DFT results

gas-phase dissociation Si(O)Me → SiMe + O | CCSD(T)//ωB97X-D3(BJ) (remark: not checked against measurements) | bond dissociation energy D_0 6.07 eV
cubic SiC in No. 216, 30° Shockley partial, Burgers vector 1/6⟨112⟩, line along ⟨110⟩, glide plane (111), core structure: shuffle set, without the glide set's core column, dipole array with cores 14 Å apart | r2SCAN (remark: this method missed its lab check; the cell has little or no gap, so it may not be converged; the structures' cores lie at unlike spacings) | average excess core energy per unit length of the C and Si cores over the most stable r2SCAN structure 0.852 eV/Å
V_O–2H complex near the interface of a-Al2O3 on a-InGaZnO4, d_int = 6.4 Å (in a-InGaZnO4, from interface #1) | HSE06 (remark: one site in one model; shallow levels aren't counted; the passivant doesn't stay bonded at the defect; includes a wider rearrangement of the stack; its depth differs with its charge) | energetically favored charge state with the Fermi level at the top of the valence band of amorphous InGaZnO4 4 e | most stable charge state when EF lies at the CBM of a-InGaZnO4 2 e
interstitial oxygen in amorphous indium gallium zinc oxide (In:Ga:Zn = 1:3:6), at a site where it rests at charge 0 as a peroxide ion, with O bonded to Ga at 1.94 Å, Ga at 1.97 Å, Zn at 2.35 Å, and O bonded to Zn at 2.06 Å, Zn at 2.32 Å, Zn at 2.49 Å | HISS (remark: a learned potential made the glass; not checked against measurements, and a related check on crystals missed; a single hole may be bound too weakly; one site in one model; a lower form of another sort isn't counted) | Ec − ε(-/0) 1.42 eV | Ec − ε(2-/-) 2.14 eV | ε(-/0) − Ev 1.81 eV | ε(2-/-) − Ev 1.09 eV
amorphous In-Ga-Zn oxide (In:Ga:Zn = 1:2:1), O atom (neighbours Ga at 1.83 Å (which has 4 O), Zn at 1.89 Å (4 O), In at 2.05 Å (5 O)), defect-free, quenched sample 2 | r2SCAN (remark: not checked against measurements; a learned potential made the glass) | O 1s BE shift (initial state only) vs. mean O BE of the defect-free film -0.06 eV
elementary step cyclo[CH2CH2CHCHCH]* → CpH* + H* over Pt(111) | rev-vdW-DF2 (remark: this method missed its lab check) | activation energy (Ea) relative to the adsorbed reactant state 0.69 eV
amorphous HfO2 with 6.7 OH per nm², reaction O-H* + HfCl4 → O-HfCl3* + HCl at a full inhibitor layer of butylphosphonic acid (bound by BuPO3H2 + OH* → PC4H10O3* + H2O; 3.3 per nm²), 1.19 nm² cell | rev-vdW-DF2//r²SCAN+rVV10 (remark: not checked against measurements; one patch of a glass that a learned potential made) | reaction energy with the products still adsorbed, referenced to the separated reactants -0.24 eV | ΔEr for non-interacting reactants going to non-interacting products -0.51 eV
displacement of 2 H2O from [Cu(H2O)6]²⁺(aq) by CH3S⁻(aq) to form [Cu(CH3S)(H2O)4]⁺(aq), ligand, in any protonation state: methanethiolate | ωB97M-V/SMD//B3LYP-D4 with no outer waters (remark: this method missed its lab check; the method's mean absolute error on like measurements is 8.1 log units) | log stability constant (log₁₀ K) at 25 °C 20.6 | standard Gibbs free energy of reaction at 25 °C -117.5 kJ/mol